Calculated properties

formula & symmetry & system & method & atomic volume [Å³ per atom] \\
\hline
Al1 Ba1 H1 Sn1 & P3m1, #156 & - & DFT-r2SCAN & 24.5 \\
D023 titanium trialuminide & - & - & DFT-r2SCAN & 15.5 \\
ordered Pd$_{2}$Te$_{0.5}$S$_{0.5}$ & P$\bar{6}$m2, #187 & SL with (m, n) = (1, 1) & r2SCAN+rVV10 & 17.6 \\
Mo2NiPt & Pmm2 & 3 + 3 superlattice & DFT-r2SCAN & 14.1 \\
Sr4SeSTe2 & Pmm2 & - & DFT-PBEsol & 32.1 \\
Mo1 Ni3 Pd4 & P$\bar{4}$m2, #115 & - & PET-OMat-S (machine-learned potential) & 13.7 \\
Pd1 Pt1 W1 & Imm2, #44 & - & EAM (force field) & 16.1 \\
C2 Ga1 Ge1 Mn2 Zr2 & P3m1, #156 & SL with (m, n) = (2, 2) & PET-OMat-S (machine-learned potential) & 13.9 \\
ordered Mg$_{0.75}$Zn$_{0.25}$Se$_{0.5}$S$_{0.5}$ & Cmm2, #35 & SL with (m, n) = (1, 1) & DFT-HSE06 & 23.6 \\
B1 Pt2 & P6$_{3}$/mmc, #194 & - & PET-OMat-S (machine-learned potential) & 13.0 \\
Nb2 Pd3 Pt3 & Pmmn, #59 & SL with (m, n) = (2, 2) & DFT-r2SCAN & 15.5 \\
Sr4BiSbBr2 & P2/m & 1 + 1 superlattice & DFT-PBEsol & 35.9 \\